Crystal, System, Functional, Remark, Zero-point correction to the energy of the molecule beside the bond before it reacts (relative to the free gas and the empty glass) [eV]
Ga₂O₃ glass, "reaction Ga-O + HF → Ga-F + H-O of one molecule with one Ga-O bond, breaking one 1.79 Å bond, chosen for its low saddle-point energy, between an attacked Ga with 4 O ligands and a leaving O linking 2 Ga at an angle of 103°", r2SCAN+rVV10, a learned potential made the glass, 0.07
amorphous silicon oxycarbide with 9% C and no H (modelled as Si42C10O64), "reaction Si-C + CH3OH → Si-OCH3 + H-C of one molecule with one Si-C bond, at one 1.97 Å bond picked for a low product, with the attacked Si bonded to 3 O and 1 C, and the leaving C to 4 Si at angles of 100°, 110° and 111° to the bond", r2SCAN+rVV10, the glass is a bond-switching model; other bonds change too, 0.07